{"formula": "alpha-AlF3", "sg": "R-3c", "case": "Ta_i", "xc": "r²SCAN with HSE06 band edges", "remark": "a lower state may be missing; spin-orbit coupling matters here, and is left out; less sure for a partly filled d or f shell; an unsure finite-size correction; the host's gap may be too narrow", "transition level above valence band (+2/+1) [eV]": 6.12, "transition level below conduction band (+2/+1) [eV]": 4.39}
{"formula": "an isolated pair of neutral H and S atoms", "case": "lowest electronic state found, relative to the separate atoms", "xc": "scalar-relativistic Hartree-Fock", "remark": "not checked against measurements", "interaction energy (0.05 Å apart) [eV]": 3333.0, "interaction energy (0.07 Å apart) [eV]": 2142.7, "interaction energy (0.1 Å apart) [eV]": 1288.1, "interaction energy (0.125 Å apart) [eV]": 910.3, "interaction energy (0.15 Å apart) [eV]": 673.2, "interaction energy (0.2 Å apart) [eV]": 406.7}
{"formula": "bare monoclinic ZrO2(-111)", "case": "ordered monolayer of the carboxylic acid C13H26O2 (R-COOH → RCOO* + H*, R = dodecyl, H* on a surface anion), 2.25 molecules per nm², 1 per cell", "xc": "optB88-vdW on rev-vdW-DF2 geometries", "remark": "this kind of calculation missed its lab check; such changes were mostly too negative", "change in work function on coating (the step in the vacuum level, with no band bending) [eV]": -0.71}
{"formula": "BCl3 on TiN(111) terminated by a complete O layer in the following N positions, with H on one third of the O", "case": "molecularly adsorbed at 1.08 per nm²", "xc": "r²SCAN+rVV10", "remark": "an idealized termination", "shortest bond from adsorbate B to surface O [Å]": 1.47, "shortest hydrogen bond (O-H···Cl, from the surface's H to the acceptor) [Å]": 1.98, "largest change in B-Cl bond length on adsorption [Å]": 0.145}
{"formula": "Cu", "sg": "Fm-3m", "case": "ledge along [010] on the (100)-oriented surface, one atomic layer in height, derived from (501) without reconstruction, steps separated by terraces of width 8.9 Å", "xc": "LDA on rescaled PBEsol geometries", "remark": "such dipoles came out smaller than the few measured ones", "step dipole moment per period (positive if it lowers the work function) [D]": 0.106}
{"formula": "Si–Si bond oxidation in SiH2(OH)-SiF3 (Si cluster model) by aqueous HO2⁻", "case": "microsolvated by 3 additional H2O, c(etchant) = 1 mol/L, oxidation in multiple steps", "xc": "ωB97M-V/SMD//B3LYP-D4", "remark": "this method missed its lab check", "electronic energy of the reactant complex relative to the separated reactants [kJ/mol]": -83.0, "electronic energy of the first transition state relative to the separated reactants (Si-O forms and 3 H transfers) [kJ/mol]": -64.0, "electronic energy of the intermediate relative to the separated reactants (with the bond whole) [kJ/mol]": -129.6, "electronic energy of the second transition state relative to the separated reactants (Si-O forms, Si-Si breaks, O-O breaks and 3 H transfers) [kJ/mol]": -92.4, "electronic energy of the product complex relative to the separated reactants [kJ/mol]": -727.3}
{"formula": "HfO2:Ti (Pca2₁, Ti on 6.25% of cation sites)", "case": "biaxially strained (-2%) (001) film, single Hf30Ti2O64 SQS, coherent polarization reversal through the tetragonal structure", "xc": "r²SCAN+rVV10", "mean travel of the anions relative to the cations [Å]": 0.606, "effective charge of an anion over its travel [e]": -2.03}
{"formula": "amorphous In-Ga-Zn oxide (In:Ga:Zn = 4:2:3)", "case": "O atom (bonded to 1 In, 1 Ga and 1 Zn; 3.05 Å from the defect) at an O vacancy holding one H (charge -1; as H on metal; the missing O was bonded to 2 In and 2 Zn; nearest metals Zn at 1.8 Å, Zn at 1.9 Å, In at 2.1 Å, In at 2.5 Å and Zn at 3.6 Å)", "xc": "LAK on r²SCAN geometries", "remark": "such values missed their lab check; a learned potential made the glass; it may ionize in a larger cell; metals trap two of the electrons, and in HSE06 such forms are almost never as stable as charge +1", "quadrupole coupling C_Q of ¹⁷O [MHz]": 4.10}
{"formula": "AlN(000-1) surface with hydrogen adatoms", "case": "reaction H* + H* → H2(g) (recombinative desorption) at two neighbouring top atoms (N-H and N-H), 0.75 ML H coverage, 1.00 nm² surface cell", "xc": "transition-state theory on rev-vdW-DF2//r²SCAN+rVV10", "remark": "r2SCAN+rVV10 missed its lab check on barriers; a spin crossing wasn't calculated; its electronic state is in doubt; the path was followed in a higher electronic state", "log10 of the rate constant of crossing the barrier in s⁻¹ (1100 °C)": -2.9, "log10 of the rate constant of crossing the barrier in s⁻¹ (1350 °C)": -0.2, "log10 of the rate constant of crossing the barrier in s⁻¹ (1600 °C)": 1.9}
{"formula": "free-standing (100) slab of antipolar orthorhombic (Pbca) Hf0.5Zr0.5O2 with 2 cation layers", "case": "orientation given in the axes of a 10.0 × 5.2 × 5.1 Å cell, Hf planes alternating with Zr planes, both faces clean", "xc": "one-shot HSE06 on r²SCAN+rVV10 orbitals and geometries", "remark": "not checked against measurements; the k-mesh can miss a band edge", "electron affinity (from the bulk band edge, mean of both faces) [eV]": 2.45}
{"formula": "a parallel bilayer of CdBr2 on InSe sliding from AbbA BcA to AbbA CaB stacking", "case": "sites lettered from the bottom, anions in capitals, strained to a common lattice", "xc": "rev-vdW-DF2", "remark": "not checked against measurements; sensitive to the choice of valence shells", "interlayer binding energy (in AbbA CaB stacking) [meV/Å²]": 13.65, "sliding barrier (out of AbbA CaB stacking) [meV per unit cell]": 15.93, "sliding barrier per area (out of AbbA CaB stacking) [meV/Å²]": 1.141, "sliding barrier (out of AbbA BcA stacking) [meV per unit cell]": 15.33, "peak interlayer shear stress (out of AbbA CaB stacking) [MPa]": 254}
{"formula": "neutral K atom interacting with a neutral Lu atom in vacuum", "case": "minimum-energy electronic state among those found", "xc": "scalar-relativistic r²SCAN", "highest occupied orbital energy (0.7 Å apart) [eV]": -3.94, "highest occupied orbital energy (0.8 Å apart) [eV]": -4.03, "highest occupied orbital energy (0.9 Å apart) [eV]": -4.13, "highest occupied orbital energy (1 Å apart) [eV]": -3.98, "highest occupied orbital energy (1.1 Å apart) [eV]": -4.02, "highest occupied orbital energy (1.2 Å apart) [eV]": -3.17}